r²SCAN gives CoW7 (space group Im-3m) a density of states N(E) averaged over approximately EF ± 0.2 eV of 0.515 states/eV per atom, a spin polarisation in the vicinity of the Fermi level of 22.37 % and a maximum local spin moment of 1.855 Bohr magnetons.
GGA-PBEsol gives PtTi2 (space group Fm-3m) a density of states N(E) averaged over approximately EF ± 0.2 eV of 1.018 states/eV per atom, an arithmetic mean of the Voigt and Reuss shear moduli of 29.17 GPa, an aggregate Young's modulus Y (VRH) of 82.13 GPa, an elastic constant C11 of 195.2 GPa, an elastic constant C12 of 124.8 GPa and an elastic constant C44 of 25.71 GPa.
WC predicts that VCuLa2O6 (space group P4/mmm) has a density of states N(E) averaged over approximately EF ± 0.2 eV of 0.362 states/eV per atom, a spin polarisation in the vicinity of the Fermi level of 54.09 % and a maximum local spin moment of 0.606 Bohr magnetons.
GGA-PBE gives MnTe (space group P63/mmc) (strained +2.25% in shear between [11-20] and [0001]) (remark: doubtful) a density of states N(E) averaged over approximately EF ± 0.2 eV of 0.207 states/eV per atom.
GGA-PBE predicts that WSnAg2S6 (space group R3) (remark: doubtful) has a density of states N(E) averaged over approximately EF ± 0.2 eV of 0.273 states/eV per atom.
LDA predicts that TiN has a density of states N(E) averaged over approximately EF ± 0.2 eV of 0.406 states/eV per atom and an average Fermi velocity of 7.269 10⁵ m/s.
rSCAN gives ordered ReS0.5SeTe0.5 (space group P3m1) a density of states N(E) averaged over approximately EF ± 0.2 eV of 0.811 states/eV per atom.
rSCAN predicts that Ni2Ti2HfSi3 (space group Pm) has a density of states N(E) averaged over approximately EF ± 0.2 eV of 0.907 states/eV per atom.
WC gives a sheet of ordered TiPtS2Te1.5Se0.5 (remark: doubtful) a density of states N(E) averaged over approximately EF ± 0.2 eV of 0.260 states/eV per atom.
PBE+D3(BJ) predicts that VS2 (space group P-3m1) has a density of states N(E) averaged over approximately EF ± 0.2 eV of 0.681 states/eV per atom, an average Fermi velocity of 3.418 10⁵ m/s, an isotropically averaged Drude plasma energy of 3.929 eV, an intraband plasma energy for polarisation parallel to the basal plane of 4.413 eV, a c-axis Drude plasma frequency of 2.715 eV and a product of resistivity and electron mean free path, averaged over directions of 12.19 10⁻¹⁶ Ω m².
rev-vdW-DF2 predicts that TaNbCSi (space group R3m) (same cell size and shape as HfTaCSi) has a density of states N(E) averaged over approximately EF ± 0.2 eV of 0.692 states/eV per atom and an average Fermi velocity of 4.857 10⁵ m/s.
LDA predicts that Al2Ni (space group Fm-3m) (same cell size and shape as RhAl2) has a density of states N(E) averaged over approximately EF ± 0.2 eV of 0.457 states/eV per atom, an average Fermi velocity of 8.725 10⁵ m/s and a maximum local spin moment of 0.000 Bohr magnetons.
GGA-PBEsol predicts that a sheet of MoVSeTe3 (+2.4% equibiaxial in-plane strain) has a density of states N(E) averaged over approximately EF ± 0.2 eV of 0.595 states/eV per atom, a spin polarisation in the vicinity of the Fermi level of -10.91 %, a maximum local spin moment of 0.501 Bohr magnetons, an elastic strain energy of 10.51 meV atom⁻¹ and a mean in-plane 2D stress (positive = tensile) of 2.008 N/m.
rev-vdW-DF2+U predicts that ordered Zn0.5Cd0.5O (space group P4/mmm) (+3.6% equibiaxial strain in (100)) has a density of states N(E) averaged over approximately EF ± 0.2 eV of 0.087 states/eV per atom, an elastic strain energy of 21.07 meV atom⁻¹ and a half-trace of the in-plane stress tensor (compression negative) of 8.096 GPa.
GGA-PBEsol predicts that GaInNAs (space group R3m) has a density of states N(E) averaged over approximately EF ± 0.2 eV of 0.110 states/eV per atom.
PW91 predicts that orthorhombic PdSi (+1.5% equibiaxial strain in (001)) has a density of states N(E) averaged over approximately EF ± 0.2 eV of 0.246 states/eV per atom.
PBE+SOC gives Sn2CdCa (space group P4/mmm) a density of states N(E) averaged over approximately EF ± 0.2 eV of 0.416 states/eV per atom.
GGA-PBEsol predicts that MnFePt2 (space group I-4m2) has a density of states N(E) averaged over approximately EF ± 0.2 eV of 0.723 states/eV per atom, an average Fermi velocity of 3.121 10⁵ m/s, a spin polarisation in the vicinity of the Fermi level of 55.40 % and a maximum local spin moment of 3.379 Bohr magnetons.
LDA gives PtTiSe4 (space group P2/m) (external pressure of 2 GPa) (remark: doubtful) a density of states N(E) averaged over approximately EF ± 0.2 eV of 0.306 states/eV per atom.
GGA-PBEsol predicts that Sn3SSe2 (space group P-3m1) has a density of states N(E) averaged over approximately EF ± 0.2 eV of 0.430 states/eV per atom.
PW91 predicts that a sheet of ordered ReS0.5Se1.5 has a density of states N(E) averaged over approximately EF ± 0.2 eV of 0.236 states/eV per atom.
r²SCAN gives GePbCSn (space group P3m1) a density of states N(E) averaged over approximately EF ± 0.2 eV of 0.295 states/eV per atom.
r²SCAN gives NiPt3GeSi3 (space group Pm) (uniaxially strained by -1% along [100]) a density of states N(E) averaged over approximately EF ± 0.2 eV of 0.262 states/eV per atom.
LAK predicts that Sr2TiFeO6 (space group Fm-3m) (on the lattice of Sr2HfFeO6) has a density of states N(E) averaged over approximately EF ± 0.2 eV of 0.156 states/eV per atom, a spin polarisation in the vicinity of the Fermi level of 85.05 % and a maximum local spin moment of 3.638 Bohr magnetons.
r²SCAN predicts that rutile MoO2 (space group P42/mnm) (remark: doubtful) has a density of states N(E) averaged over approximately EF ± 0.2 eV of 0.199 states/eV per atom and a spin polarisation in the vicinity of the Fermi level of 100 %.
SCAN predicts that PtSe (space group F-43m) has a density of states N(E) averaged over approximately EF ± 0.2 eV of 0.815 states/eV per atom and an average Fermi velocity of 6.791 10⁵ m/s.
PBE+D3(BJ) gives ordered Ta0.5Nb0.5OS (space group Cm) (+1.6% equibiaxial strain in (100)) a density of states N(E) averaged over approximately EF ± 0.2 eV of 0.430 states/eV per atom, an elastic strain energy of 8.813 meV atom⁻¹ and a half-trace of the in-plane stress tensor (compression negative) of 5.602 GPa.
GGA-PBE predicts that TaZr (space group P-3m1) has a density of states N(E) averaged over approximately EF ± 0.2 eV of 1.506 states/eV per atom and an average Fermi velocity of 2.946 10⁵ m/s.
r²SCAN gives FeZn2Si (space group Fm-3m) (external pressure of 12 GPa) a density of states N(E) averaged over approximately EF ± 0.2 eV of 0.391 states/eV per atom, a spin polarisation in the vicinity of the Fermi level of -13.82 % and a maximum local spin moment of 1.959 Bohr magnetons.
SCAN predicts that Pt has a density of states N(E) averaged over approximately EF ± 0.2 eV of 1.626 states/eV per atom and an average Fermi velocity of 4.747 10⁵ m/s.
LDA gives ScN (space group Fm-3m) a density of states N(E) averaged over approximately EF ± 0.2 eV of 0.036 states/eV per atom, an arithmetic mean of the Voigt and Reuss shear moduli of 175.4 GPa, an aggregate Young's modulus Y (VRH) of 419.1 GPa, an elastic constant C11 of 465.7 GPa, an elastic constant C12 of 110.5 GPa and an elastic constant C44 of 173.9 GPa.
GGA-PBE gives Y2PtZn (space group P4/mmm) a density of states N(E) averaged over approximately EF ± 0.2 eV of 0.596 states/eV per atom, an average Fermi velocity of 4.560 10⁵ m/s, an arithmetic mean of the Voigt and Reuss shear moduli of 36.47 GPa, an aggregate Young's modulus Y (VRH) of 94.72 GPa, an elastic constant C11 of 130.0 GPa and an elastic constant C12 of 62.74 GPa.